| Compound | System | Functional | Remark | Reactant adsorption energy before reaction (negative means binding) [eV] | Overall reaction energy, separated reactants to separated products [eV] |
|---|---|---|---|---|---|
| amorphous SiO₂ (4.1 F nm⁻²) | etch step (*O)SiF3 + CF3(g) → *OCF3 + SiF3(g) (CF3• breaking the last Si-O back bond, from the O side; once the site has reacted with 2 HF), site with one Si atom initially bonded to three F (1.56, 1.57, 1.57 Å) and one O (1.60 Å), 1.45 nm² surface cell | rev-vdW-DF2//r2SCAN+rVV10 | not checked against measurements; one patch of a glass that a learned potential made; one site of one small amorphous model; the surface is metastable, as it has a lower form | -0.18 | 1.17 |